Computed values

- BaSr3Ag4 (space group Pm): DFT-r2SCAN net magnetization 0.00 Bohr magnetons per atom
- Zn2Pd2NiSr5 (space group Pnma, No. 62): DFT-r2SCAN net magnetization 0.00 Bohr magnetons per atom